Calculated properties

rhombohedral CaEu2Ag2 [R-3] by DFT (r2SCAN) → density 6.06 g/cm^3, decomposition energy ΔEd (compound minus competing phases) 4 meV per atom, crystal binding energy relative to isolated atoms 2.69 eV/atom, DOS at the Fermi level 0.78 per eV per atom
monoclinic Sc5Te4Se4 [C2/m] by r2SCAN+rVV10 → E_form -1.57 eV/atom
Tl2Sr11Zn23O36 [P1] by hybrid DFT (HSE06) → calculated band gap with SOC 2.16 eV, density 6.31 g/cm^3, decomposition energy ΔEd (compound minus competing phases) 71 meV per atom
monoclinic ordered Ta4Se0.5S0.5 [C2/m] by DFT (r2SCAN) → modulus of rigidity 50 GPa, modulus of elasticity in tension 128 GPa
Pa3Zr2N5 [R-3m] by DFT (r2SCAN) → V/N 13.8 A^3/atom
Ni3SnBi2 [P63/mmc], (0001) surface, slab: large by RPBE → Ead of H using RPBE 0.16 eV
CsGaS2-mC64 by the study of doping limits (r2SCAN, against HSE06's band edges) → p-type Fermi-level pinning energy above the valence-band maximum 0.10 eV, n-type pinning energy below the CBM 0.37 eV
monoclinic NdTbGaAlO6(100) slab [P2_1], against: GaN by band alignment (HSE06, as a correction to r2SCAN) (remark: a learned potential puts a cut that couldn't be used 0.15 J/m² lower; 4f levels left out) → conduction-band discontinuity ΔEC with respect to GaN (HSE06 hybrid functional) 2.75 eV, valence-band discontinuity ΔEv seen by holes from GaN (HSE06 hybrid functional) 0.88 eV, limiting energy barrier from GaN at the lowest-energy facet with the HSE06 hybrid functional 0.88 eV
orthorhombic WNi5Cu3 [Pmm2] by DFT (r2SCAN) → net spin moment 0.00 μ_B/atom
orthorhombic In2AlAs3 [Cmc2_1] by r2SCAN+rVV10 → E_form -0.43 eV/atom
orthorhombic BaCa5YBi2AlO6 [Cmcm] by DFT (r2SCAN) → V/N 21.2 A^3/atom
rhombohedral MgAl2MoTe2S4 [R3m] by hybrid DFT (HSE06) → calculated band gap 1.26 eV